DFT results

Calculations on monoclinic YAuS2 in P2/m, #10 with r2SCAN meta-GGA yield a density ρ of 6.197 g/cm3, a mean nearest-neighbor separation of 2.499 Å, an a-axis length of 6.463 Å, a lattice parameter b of 4.089 Å, a length of lattice vector c of 7.099 Å and a lattice parameter β (conventional cell) of 91.09 °.

Calculations on hexagonal Nb4B2SnSe in P-6m2, #187 with r2SCAN meta-GGA yield a density ρ of 7.739 g/cm3, a mean nearest-neighbor separation of 2.408 Å, an a-axis length of 3.373 Å, a length of lattice vector c of 12.87 Å and an average distance from the Se site to its 6 nearest neighbors of 2.687 Å.

With DFT (PBEsol), we obtain for tetragonal BaIn3Sb in I4mm, #107 a density ρ of 6.504 g/cm3, a mean nearest-neighbor separation of 3.072 Å and an average bond length from Sb to its 5 closest atoms of 3.107 Å.

With r2SCAN meta-GGA, we obtain for Ag4Au2In in Cm a density ρ of 12.44 g/cm3, a mean nearest-neighbor separation of 2.900 Å, an a-axis length of 9.304 Å, a lattice parameter b of 4.097 Å, a length of lattice vector c of 6.645 Å and a lattice parameter β (conventional cell) of 97.63 °.

With DFT (PBEsol), we obtain for tetragonal FeMn4 in I4/m, #87 (remark: not the ground state; doubtful) a density ρ of 8.927 g/cm3, a mean nearest-neighbor separation of 2.411 Å, an a-axis length of 5.454 Å, a length of lattice vector c of 3.446 Å and an average distance from the Mn site to its 12 nearest neighbors of 2.440 Å.

Calculations on orthorhombic Sc3Ir3Rh3Al2Ga in Imm2, #44 with r2SCAN meta-GGA yield a density ρ of 10.64 g/cm3, a mean nearest-neighbor separation of 2.674 Å, an a-axis length of 4.383 Å, a lattice parameter b of 13.15 Å, a length of lattice vector c of 6.193 Å and an average bond length from Ga to its 8 closest atoms of 2.697 Å.

Calculations on monoclinic Rb2ThAu2S4 in C2/m, #12 with r2SCAN meta-GGA yield a density ρ of 6.353 g/cm3, a mean nearest-neighbor separation of 2.725 Å, an a-axis length of 15.50 Å, a lattice parameter b of 4.206 Å, a length of lattice vector c of 7.898 Å and a lattice parameter β (conventional cell) of 110.1 °.

With r2SCAN meta-GGA, we obtain for cubic Cs2KCoH6 in Fm-3m, #225 a density ρ of 3.786 g/cm3, a mean nearest-neighbor separation of 2.001 Å, an a-axis length of 8.658 Å and an average distance from the Co site to its 6 nearest neighbors of 1.575 Å.

Calculations on trigonal Na2CdSe2 in P3m1, #156 with r2SCAN meta-GGA yield a density ρ of 4.201 g/cm3, a mean nearest-neighbor separation of 2.774 Å, an a-axis length of 4.527 Å, a length of lattice vector c of 7.044 Å and an average distance from the Se site to its 7 nearest neighbors of 2.916 Å.

Calculations on TiSn in P6/mmm with r2SCAN meta-GGA yield a density ρ of 6.105 g/cm3, a mean nearest-neighbor separation of 2.878 Å, an a-axis length of 5.724 Å, a length of lattice vector c of 4.790 Å and an average distance from the Ti site to its 10 nearest neighbors of 2.881 Å.

Calculations on tetragonal AgCuZnSiSe4 in I-4, #82 with r2SCAN meta-GGA yield a density ρ of 5.328 g/cm3, a mean nearest-neighbor separation of 2.380 Å, an a-axis length of 5.673 Å, a length of lattice vector c of 11.25 Å and an average distance from the Si site to its 4 nearest neighbors of 2.306 Å.

Calculations on tetragonal CaPt3Ga4 in P4/mmm, #123 with DFT (PBEsol) yield a density ρ of 10.30 g/cm3, a mean nearest-neighbor separation of 2.608 Å, an a-axis length of 4.133 Å, a length of lattice vector c of 8.537 Å and an average distance from the Ca site to its 16 nearest neighbors of 3.326 Å.